Crystal	Space group	Case	Method	Remark	Result
Mg2LaPd2	I4/mmm, No. 139	(100) slab, 10.3 Å film	vdW-DF3-opt2	doubtful	density of states within about 0.2 eV of the Fermi level 0.478 states/eV per atom
TaCo2Ni	-	(0001)-oriented film, about 12 Å thick (on the ordered crystal's own axes), with Ir for the outermost Co	DFT (PBEsol)	-	density of states within about 0.2 eV of the Fermi level 0.923 states/eV per atom; spin polarisation near the Fermi level -6.74 %; largest spin moment on one atom 0.266 μB
MgNi4P2	R-3m, No. 166	(11-20) slab, 9.4 Å film	DFT (r2SCAN)	-	density of states within about 0.2 eV of the Fermi level 0.625 states/eV per atom
SrCaCu2P2	P-3m1	-	DFT (PBEsol)	-	density of states within about 0.2 eV of the Fermi level 0.147 states/eV per atom; shear modulus (Hill average) 52.66 GPa; Young's modulus (Hill average) 128.9 GPa; elastic constant C11 182.3 GPa; elastic constant C12 42.83 GPa; elastic constant C13 43.85 GPa